Simulation summary

- L12 TiZn3 (100), TiZn termination above 2 Zn: DFT (r2SCAN) work function 4.1 eV
- alpha-KHF2, Pm_{K} defect: hybrid DFT (HSE06) (remark: 4f levels left out) transition level ε(2+/0) measured from the VBM 7.41 eV, transition level ε(2+/0) measured down from the CBM 1.98 eV
- Y0.25Pr0.75VO3 in Pnma, No. 62, substitutionally disordered alloy: r2SCAN+U volume 12 A^3/atom
- Ga3AlSb4 in P-43m, No. 215, V_{Ga} defect: r2SCAN+rVV10 with HSE06 band edges (remark: further charges may be stable) no. of unpaired e⁻ (charge -1) 2, no. of unpaired e⁻ (charge -2) 1, no. of unpaired e⁻ (charge -3) 0.00